Calculated properties

single Al adatom on free-standing graphene with a divacancy whose reconstruction gives three five-membered and three seven-membered rings, relaxed adsorption geometry | r2SCAN+rVV10 (remark: this method missed its lab check) | vertical distance from the sheet midplane 2.07 Å
one Ti atom on free-standing pristine graphene, at 6% biaxial tension, relaxed adsorption geometry | r2SCAN+rVV10 (remark: this method missed its lab check) | vertical distance from the sheet midplane 1.69 Å
one Sr atom on a free-standing pristine WS2 monolayer with the trigonal prismatic 1H structure, saddle-point geometry for through-sheet diffusion | r2SCAN+rVV10 | vertical distance from the sheet midplane 0.40 Å | Sr Bader charge 1.26 e | local magnetic moment on the Sr atom from Hirshfeld partitioning 0.02 Bohr magnetons | total magnetization 0 Bohr magnetons | nearest-neighbor Sr–S distance 2.61 Å | nearest-neighbor Sr–W distance 2.99 Å
one Fe atom on free-standing monolayer 1T-TiS2 with two S vacancies, one in each face and as close as they can be, at the transition state for passing through | r2SCAN+rVV10 | vertical distance from the sheet midplane 2.14 Å | Fe Bader charge 0.57 e | local magnetic moment on the Fe atom from Hirshfeld partitioning 3.15 Bohr magnetons | total magnetization 6 Bohr magnetons | nearest-neighbor Fe–S distance 2.24 Å | nearest-neighbor Fe–Ti distance 2.47 Å
one Ni atom on free-standing graphene with a divacancy whose 4 rim atoms are each terminated by one H, relaxed adsorption geometry | r2SCAN+rVV10 (remark: this method missed its lab check) | vertical distance from the sheet midplane 1.19 Å
one Fe atom on a free-standing pristine WSe2 monolayer with the trigonal prismatic 1H structure, saddle-point geometry for through-sheet diffusion | r2SCAN+rVV10 (remark: the saddle is unconfirmed) | vertical distance from the sheet midplane 2.93 Å | Fe Bader charge 0.47 e | local magnetic moment on the Fe atom from Hirshfeld partitioning 3.34 Bohr magnetons | total magnetization 4 Bohr magnetons | nearest-neighbor Fe–Se distance 2.24 Å | E_def(sheet) 0.29 eV
Au adatom on pristine freestanding monolayer h-BN, saddle-point geometry for through-sheet diffusion | r2SCAN+rVV10 | vertical distance from the sheet midplane 0.23 Å | Au Bader charge 0.14 e | local magnetic moment on the Au atom from Hirshfeld partitioning 0.17 Bohr magnetons | total magnetization 1 Bohr magnetons | nearest-neighbor Au–N distance 1.98 Å | nearest-neighbor Au–B distance 2.04 Å
Li adatom on free-standing 1L 1H-TaS2 with one V_Ta point defect, relaxed adsorption geometry | rev-vdW-DF2 (remark: the same calculation in r2SCAN+rVV10 missed its lab check) | vertical distance from the sheet midplane 2.46 Å
Y single atom on pristine InSe monolayer, free-standing, in the ground-state configuration | r2SCAN+rVV10 (remark: a lower state that displaces an atom of the sheet isn't counted) | vertical distance from the sheet midplane 0.99 Å | Y Bader charge 1.85 e | nearest-neighbor Y–Se distance 2.75 Å | nearest-neighbor Y–In distance 3.03 Å
one Mg atom on free-standing graphene bearing a double vacancy with 4 rim substitutions alternating between N and O, relaxed adsorption geometry | r2SCAN+rVV10 (remark: this method missed its lab check) | vertical distance from the sheet midplane 0.11 Å
single Pt adatom on free-standing monolayer h-BN with a six-atom ring vacancy, relaxed adsorption geometry | r2SCAN+rVV10 (remark: this method missed its lab check) | vertical distance from the sheet midplane 0.01 Å
one Cr atom on free-standing graphene with a six-atom hole (one ring) whose 6 rim atoms each carry one F, where it lands | r2SCAN+rVV10 (remark: this method missed its lab check) | vertical distance from the sheet midplane 1.84 Å
one Cr adatom on free-standing monolayer 1H-MoS2 with one Mo replaced by Nb, relaxed adsorption geometry | r2SCAN+rVV10 (remark: this method missed its lab check) | vertical distance from the sheet midplane 2.98 Å
one Ca atom on unsupported monolayer h-BN with a di-vacancy defect, relaxed adsorption geometry | r2SCAN+rVV10 (remark: this method missed its lab check) | vertical distance from the sheet midplane 1.57 Å
one Pd atom on free-standing graphene with a divacancy whose 4 rim atoms are replaced by N, where it lands | r2SCAN+rVV10 (remark: this method missed its lab check) | vertical distance from the sheet midplane 0.00 Å
single Sr atom on freestanding monolayer h-BN with a single B vacancy whose 3 rim atoms are exchanged for O, saddle-point geometry for through-sheet diffusion | r2SCAN+rVV10 | vertical distance from the sheet midplane 0.41 Å | Sr Bader charge 1.53 e | local magnetic moment on the Sr atom from Hirshfeld partitioning 0.09 Bohr magnetons | total magnetization 0 Bohr magnetons | nearest-neighbor Sr–O distance 2.33 Å | nearest-neighbor Sr–B distance 2.37 Å
single Sr atom on freestanding pristine monolayer 1T-PtS2, relaxed adsorption geometry | r2SCAN+rVV10 (remark: this method missed its lab check) | vertical distance from the sheet midplane 2.78 Å